With MACE-MPA-0 (machine-learned potential), we obtain for the (1 0 0) surface plane of NbSiSb in P4/nmm, tetragonal (d_slab = 9.1 Å) a surface energy of 1.43 J m⁻².